DFT results

We ran DFT (r2SCAN) on the C54 TiSi₂ (011) twin boundary with Mg substituting for Ti (coverage of 0.88 solute atoms per nm², with c the longest axis and a the shortest) (remark: not checked against measurements) and found that its segregation energy relative to the equivalent site in bulk TiSi₂ (negative if bound), most stable site is -0.70 eV.